DFT results

F4LaRb(11-20) (R-3m, rhombohedral), d_slab = 8.3 Å / LDA / VBM depth below vacuum: 7.29 eV
S5Sb4Sc4SeTe6, freestanding sheet / PBEsol (remark: doubtful) / VBM depth below vacuum: 5.54 eV